{"compound": "Mg6Cu2Al", "space_group": "Immm", "method": "r2SCAN", "mean interband ε2 from 800 to 2500 nm": 85}
{"compound": "CaHf₂P₃", "space_group": "No. 164", "method": "r2SCAN", "mean interband ε2 from 800 to 2500 nm": 13}
{"compound": "Pr5Co2B6", "space_group": "R-3m", "method": "r2SCAN", "mean interband ε2 from 800 to 2500 nm": 23}
{"compound": "YTi₂Nb", "space_group": "No. 123", "method": "r2SCAN", "mean interband ε2 from 800 to 2500 nm": 43}